Calculated properties

| Formula | Symmetry | Theory | E_form [eV per atom] |
|---|---|---|---|
| Al2P3 | C2/m, no. 12 | PBEsol | 0.0 |